{"formula": "Ba3O9SnZr2", "sg": "Cmmm", "xc": "r2SCAN", "remark": "doubtful: it includes the strain energy of another functional's geometry", "E_form [eV atom⁻¹]": -3.23}
{"formula": "ISSb", "sg": "Pnma", "case": "uniaxially strained by +2.25% along [001]", "xc": "PBE+D3(BJ)", "hole eff. mass (directional harmonic avg.) [mₑ]": 0.565, "strain energy [meV per atom]": 1.003, "uniaxial stress (+ tensile, − compressive) [GPa]": 0.503}
{"formula": "BeSeO4", "sg": "I-4", "xc": "PBEsol", "elastic stiffness coefficient c33 [GPa]": 67.33, "elastic stiffness coefficient c44 [GPa]": 28.97, "ν_VRH": 0.165, "longitudinal sound velocity v_l (polycrystalline) [km/s]": 4.467, "shear sound speed (polycrystalline) [km/s]": 2.830, "Θ_D (elastic) [K]": 393.3}
{"formula": "Pb4SeSnTe4", "sg": "R3m", "xc": "PBEsol", "V/N [A^3/atom]": 31.9}
{"formula": "Mo3S5Se3W", "sg": "P3m1", "case": "+1.6% isotropic strain within the (0001) plane", "xc": "PBE+D3(BJ)", "lattice parameter a [Å]": 3.247, "length of lattice vector c [Å]": 24.51, "ρ [g/cc]": 6.448, "mean NN distance [Å]": 2.446, "smallest first-neighbour distance of molybdenum [Å]": 2.412, "maximum first-shell bond length around molybdenum [Å]": 2.531}
{"formula": "MgO3Si", "sg": "C2/m", "case": "+2% (001) biaxial strain, out-of-plane dimension fixed", "xc": "MACE-MPA-0 (machine-learned potential)", "strain energy [meV per atom]": 7.511, "avg. in-plane stress (+ = tension) [GPa]": 5.809}
{"formula": "BaSb2", "sg": "Pa-3", "xc": "r2SCAN", "density of states N(E) averaged over approximately E_F ± 0.4 eV [states/eV per atom]": 1.202}
{"formula": "HfMn2O6Ti", "sg": "R3", "xc": "HSE06", "computed minimum direct band gap [eV]": 3.483, "largest single-site spin moment (m_max) [μ_B]": 4.549}
{"formula": "HfN3TiZr", "sg": "P3m1", "case": "+1.5% isotropic strain within the (0001) plane", "xc": "PBE", "strain perpendicular to the (0001) plane [%]": -1.176}
{"formula": "Ag2CuSn", "sg": "Pmn21", "case": "-3.6% biaxial strain in the (001) plane", "xc": "PBEsol", "maximum first-shell bond length around copper [Å]": 3.096, "strain perpendicular to the (001) plane [%]": 6.078}
{"formula": "MoN2Nb", "sg": "P3m1", "xc": "MACE-MPA-0 (machine-learned potential)", "lowest zone-center optical phonon frequency (negative if imaginary) [cm^-1]": 89.61}
{"formula": "O6Pb2TaTi", "sg": "P4/mmm", "xc": "MACE-MPA-0 (machine-learned potential)", "V/N [A^3/atom]": 13.3}